near-interfacial V_O defect with one S atom added, a-Al₂O₃ on a-In₃GaZn₂O₈, 0.4 Å from interface 1 on the amorphous In₃GaZn₂O₈ side by HSE06 hybrid DFT (remark: one site in one model; a metastable level; this method missed its lab check) => thermodynamic transition level ε(+1/0) relative to the valence band maximum of amorphous In₃GaZn₂O₈ 1.19 eV